Computed values

We ran rev-vdW-DF2 on the transition state for C diffusion into Al-terminated Al3Ti(110) (1.4 × 10¹⁴ C atoms/cm², between the preferred adsorption site and the preferred site up to 2.15 Å below the surface) and found that its vibrational frequency of C in the fixed host (lower of two modes across the path) is 493 cm⁻¹ and its vibrational frequency of C in the fixed host (higher of two modes across the path) is 606 cm⁻¹.